compound  symmetry  case  theory  remark  result
I-modified Cu(111) (1.5 I nm⁻² added to the bare surface)  -  recoil ejection of I from the surface, 0.66 nm² slab at 0 K, outermost I launched along the outward normal, 3 bonds to substrate Cu  r²SCAN  -  mean length of its I-Cu bonds to the surface (before the kick) 2.67 Å; Bader charge of the kicked I (before the kick) -0.30 e; mean Bader charge of the Cu bonded to it (before the kick) 0.06 e
wurtzite GaN  P63mc  interstitial Fe, charge +3, 5 unpaired electrons, no free-carrier scattering, 1e20 defects/cm³, averaged over directions  PBEsol (partly with r2SCAN force constants) + T-matrix and Boltzmann transport  the same calculation in r2SCAN missed its lab check on dopants that give free carriers; the defect's scattering is probably a little low; leaves out scattering by the defect's spin or reorientation  lattice thermal conductivity at 300 K (with only the defect's force-constant change, as if it had no mass) 101 W/(m K)
a-InGaZnO (In:Ga:Zn = 2:3:1)  -  In atom (bonded to 6 O at 2.06 to 2.39 Å), defect-free, melt-quenched sample 5  LAK on r2SCAN geometries  such values missed their lab check, which had only other elements; a learned potential made the glass  quadrupole coupling C_Q of ¹¹⁵In 147 MHz
hydrolysis of Ge(OH)₃–SiH₃ (a cluster mimicking SiGe) at the Ge–Si bond promoted by NH₃(aq)  -  associative pathway, 3 additional explicit waters, etchant concentration 1 mol/L  ωB97M-V/C-PCM//B3LYP-D4  this method missed its lab check  Gibbs energy of the reactant complex relative to the separated reactants (25 °C) 14.6 kJ/mol; Gibbs energy of the first transition state relative to the separated reactants (Ge-O forms and H transfer, 25 °C) 40.0 kJ/mol; Gibbs energy of the first intermediate relative to the separated reactants (adduct, 25 °C) 39.8 kJ/mol; Gibbs energy of the second transition state relative to the separated reactants (Ge-Si breaks, 25 °C) 117.4 kJ/mol; Gibbs energy of the second intermediate relative to the separated reactants (with the bond broken and a new group on the center, 25 °C) 112.2 kJ/mol; Gibbs energy of the third transition state relative to the separated reactants (H transfer, 25 °C) 118.0 kJ/mol
a-InGaZnO (In:Ga:Zn = 10:1:1)  -  In atom (bonded to 6 O; to 5 O without the defect; 2.84 Å from the defect) at two interstitial H from a split H2 (charge 0; as one H on metal and a hydroxyl; the metals nearest to either H are In at 1.9 Å, In at 2.0 Å, In at 2.5 Å, In at 2.6 Å and In at 2.7 Å)  r²SCAN  not checked against measurements; a learned potential made the glass; with the core hole its sign may differ  initial-state In 1s binding-energy shift (relative to its element's mean in the defect-free film) -0.14 eV; initial-state In 1s binding-energy shift (relative to the same atom without the defect) 0.26 eV
hydrogen-passivated Ge(111) surface with one H per outermost Ge atom  -  O atom (in ClMoO2; bonded to Mo; one of 2 alike) of the adsorbed product of the step Ge-H* + MoO2Cl2 → Ge-MoO2Cl* + HCl, adsorbed at an areal density of 0.80/nm²  PBEsol ΔSCF on r2SCAN+rVV10 geometries  not checked against measurements; the product may have lower forms; less sure, as electrons probably drifted into a level that the hole pulls down  core-level O 1s binding-energy shift (relative to O bonded to Mo in gaseous MoO2Cl2) -3.13 eV
bilayer of GaSe-type GaInTe2 (Te-Ga-In-Te from the bottom) on GaSe-type GaInTe2 (Te-In-Ga-Te from the bottom) in AbbA BccB stacking  -  stacking notation starts at the bottom, capitals mark anions  HSE06-D3(BJ) on r2SCAN+rVV10 geometries  not checked against measurements  electrostatic potential step (vacuum above minus below) -43.8 mV
amorphous indium gallium oxide with an atomic In:Ga ratio of 1:5  -  O atom (bonded to 1 In and 2 Ga; 3.22 Å from the defect) at an O vacancy holding two H (charge +2; as one H on metal and a hydroxyl; the missing O was bonded to 1 In and 2 Ga; nearest metals Ga at 1.8 Å, Ga at 1.9 Å, In at 2.5 Å, Ga at 3.2 Å and Ga at 3.6 Å)  LAK on r2SCAN geometries  such values missed their lab check; a learned potential made the glass  quadrupole coupling C_Q of ¹⁷O 4.66 MHz